{"compound": "PdTe5", "space_group": "P2/m, #10", "system": "indium-on-palladium substitution (In_Pd), 1 in 4", "method": "PBEsol", "density of states within about 0.4 eV of the Fermi level [states/eV per atom]": 0.477}
{"compound": "Rh3Co4", "space_group": "R-3m, #166", "method": "PBEsol", "density of states within about 0.2 eV of the Fermi level [states/eV per atom]": 1.392, "spin polarisation near the Fermi level [%]": -17.47, "largest spin moment on one atom [μB]": 1.787}